Calculations on CaPdIn (Pnma, orthorhombic) with r2SCAN+rVV10 yield a V/N of 22.3 Å³/atom. With Boltzmann equation in r2SCAN, with Hg's mass set to 68.2, we obtain for ordered Mg0.5Hg0.5SiP2 (I-4, tetragonal) (temperature: 300, mass of: Hg, mass: 68.2) an off-diagonal share of the phonon thermal conductivity at room temperature from r2SCAN Boltzmann transport with one atomic species assigned a different mass of 1.36 %, a four-phonon contribution to the total scattering rate of heat-carrying phonons at room temperature with one element's mass modified (BTE, r2SCAN) of 14.3 %, a phonon mean free path at 50% cumulative lattice thermal conductivity at room temperature (BTE, r2SCAN, one element's mass changed) of 173.4 nm, a r2SCAN phonon thermal conductivity in the a direction at room temperature from Boltzmann transport theory with one element's mass artificially altered of 9.51 W/(m K), a r2SCAN lattice thermal conductivity κ_lat in the b direction at room temperature from the Boltzmann transport equation with one element's mass altered of 9.51 W/(m K) and a c-axis lattice thermal conductivity at room temperature from the Boltzmann transport equation in r2SCAN with the atomic mass of one element altered of 9.25 W/(m K). Calculations on beta-Sr2SiO4 (P21/c) with Boltzmann equation in r2SCAN yield a wave-like tunneling fraction of the lattice thermal conductivity at room temperature from the Boltzmann transport equation with r2SCAN of 24.00 %, a κ_ph anisotropy ratio (max/min, 300 K, r2SCAN-BTE) of 1.54, a 300 K lattice thermal conductivity (LTC) in the lowest-κ direction from r2SCAN Boltzmann transport calculations of 1.48 W/(m K), a mode-averaged phonon linewidth normalized by frequency at room temperature with the r2SCAN meta-GGA of 3.2 % and an isotropic average of the lattice thermal conductivity tensor at room temperature (Boltzmann transport, r2SCAN meta-GGA) of 1.81 W/(m K). With DFT (r2SCAN), we obtain for AcAsO (Cmcm) a bulk elastic modulus of 69 GPa. Calculations on ordered Mg0.5Hg0.5SiAs2 (I-4, tetragonal) with r2SCAN, static, by perturbation theory yield a maximum static SHG coefficient for parallel polarizations of 149.43 pm/V and a static powder d_eff of 109.37 pm/V. Calculations on VReO4 (C2/m, monoclinic) with DFT (r2SCAN) yield a site magnetic moment (max.) of 1.17 μB, a saturation magnetization of 0.00 T, a magnitude of the spin polarization at the Fermi level of 0.00 % and a FM stabilisation energy against the most favourable competing order of -53 meV per magnetic atom. With DFT (r2SCAN), we obtain for SrMgGe (Pnma, orthorhombic) a theoretical bandgap energy of 0.31 eV. Calculations on Li3Pd4Sn11 (Amm2, orthorhombic) with DFT (r2SCAN) yield a Drude plasma frequency calculated with r2SCAN of 3.56 eV, a r2SCAN resistivity of a square wire of width 8 nm at room temperature of 58.4 μΩ cm, a r2SCAN electron-phonon resistivity at 77 K in the Ziman approximation of 8.50 μΩ cm, a Drude momentum relaxation time at room temperature calculated with r²SCAN of 9.3 fs, a phonon-limited temperature coefficient of resistivity α (r2SCAN, 300 K) of 0.347 % per K and a ratio of the largest to the smallest principal resistivity of 1.47. With r2SCAN+rVV10, we obtain for KZnScTe3 (Cmcm, orthorhombic) a volumetric mass density of 4.85 g/cm3, an energy above the lowest-energy combination of other phases of 7 meV per atom and a cohesive energy of 3.55 eV atom⁻¹. Calculations on Zr3Rh3In (Cmcm, orthorhombic) with r2SCAN with the coupling to phonons yield an electronic specific heat coefficient γ calculated with r2SCAN of 11.64 mJ/(mol K²). With Boltzmann equation in r2SCAN, with Ta's mass set to 51, we obtain for CuTaS3 (Pnma, orthorhombic) (temperature: 300, mass of: Ta, mass: 51.0) an average lattice thermal conductivity at room temperature (BTE, r2SCAN) with the atomic mass of one element changed of 7.80 W/(m K), a largest principal value of the r2SCAN BTE lattice thermal conductivity tensor at room temperature with the mass of one element artificially altered of 14.41 W/(m K), a lattice thermal conductivity along the least conductive direction at room temperature (BTE, r2SCAN, one element's atomic mass modified) of 4.42 W/(m K), a r2SCAN-BTE phonon thermal conductivity anisotropy factor (highest/lowest direction) at room temperature after changing the atomic mass of one element of 3.26, a r2SCAN BTE isotope-pure κ_ph at room temperature, averaged over directions, with one element assigned a different mass of 7.87 W/(m K) and a r²SCAN BTE mode-averaged phonon linewidth normalized by frequency at room temperature with mass substitution on one element of 1.61 %. Calculations on AgCuAl2S4 (I-4, tetragonal) with hybrid DFT (HSE06) yield a V/N of 20.0 Å³/atom. Calculations on the (112) surface of Mn6AlSi (C2/m) with DFT (r2SCAN) yield a γ_surf of 1.66 J/m2. With DFT (r2SCAN), we obtain for α-gallium arsenate a bulk elastic modulus of 38 GPa. With r2SCAN, from the Fermi surface, we obtain for Hf2TlC (P63/mmc) a mean plasma energy ħω_p of 4.20 eV. Calculations on antifluorite rubidium oxide (Fm-3m, cubic) with HSE06, on the structure from r2SCAN+rVV10, of the electrons alone, at long wavelengths yield a Δn (HSE06) of 0.000 and a HSE06 refractive index of 1.723. Calculations on TmTa2N4 (Cmcm, orthorhombic) with DFT (r2SCAN) (remark: 4f moments left out) yield a total magnetic moment per atom of 0.00 μ_B/atom. With r2SCAN, on the structure from r2SCAN, of the electrons alone, at long wavelengths, we obtain for LiBeSb (P6_3mc, hexagonal) a n_r2SCAN of 3.425 and a r2SCAN birefringence of 0.123. With DFT (r2SCAN), we obtain for Zr6Ru7Al16 (Fm-3m) a heat of formation of -0.70 eV atom⁻¹. Calculations on AgNb3O8 (Ibam, orthorhombic) with hybrid DFT (HSE06) yield a theoretical min. direct gap of 3.04 eV. Calculations on LuBi2O4Cl (P4/mmm) with hybrid DFT (HSE06) yield a theoretical bandgap energy of 2.44 eV. Calculations on a (31-1)-oriented surface of Fe8Al2Si (C2/m, monoclinic) with DFT (r2SCAN) yield a work function Φ of 4.27 eV. With r2SCAN+U, we obtain for CaCr3(P2O7)2 (P21/c) an elastic shear modulus of 41 GPa and a modulus of elasticity of 105 GPa. With DFT (r2SCAN), we obtain for terbium stannate (Tb2Sn2O7) (Fd-3m, cubic) a clamped-ion dielectric permittivity ε(∞) of 4.05, a wavenumber of the lowest optical phonon at the Γ point of 62 1/cm and an ω_max(Γ) with LO–TO splitting of 744 1/cm. Calculations on Hf3SnO8 (P2) with r2SCANh, of the electrons alone, at long wavelengths yield a n_max − n_min of 0.065 and an optical refractive index of 2.031. Calculations on SbS2 (P2_1, monoclinic) with r2SCAN+rVV10 yield a total magnetic moment per atom of 0.00 μ_B/atom. Calculations on a (310)-oriented surface of Nb3B2 (P4/mbm, tetragonal) with DFT (r2SCAN) yield a γ_surf of 3.39 J/m2. With DFT (r2SCAN), we obtain for inverse trirutile Mn2TeO6 (P2_1/c, monoclinic) (remark: the magnetic order is undecided) a site magnetic moment (max.) of 3.38 μB, a saturation magnetization of 0.00 T and a FM stabilisation energy against the most favourable competing order of -2 meV per magnetic atom. With HSE06, of the electrons alone, at long wavelengths, we obtain for LiNbO3-type lithium tantalate a n_max − n_min of 0.004 and an optical refractive index of 2.079. Experiment gives it a size of the birefringence of 0.002 (at 632.8 nm) and a refractive index of 2.176 (trigonal, at 633 nm). Calculations on Na4IrO4 (I4/m) with DFT (r2SCAN) yield a volumetric mass density of 4.87 g/cm3, an energy above the lowest-energy combination of other phases of -36 meV per atom and a cohesive energy of 3.97 eV atom⁻¹. With DFT (r2SCAN), we obtain for a (110)-oriented surface of BaGaF5 (P2_12_12_1, orthorhombic) a γ_surf of 0.38 J/m2. With DFT (r2SCAN), we obtain for a (10-1)-oriented surface of silver(II) oxide (AgO) (P2_1/c, monoclinic) a γ_surf of 1.02 J/m2.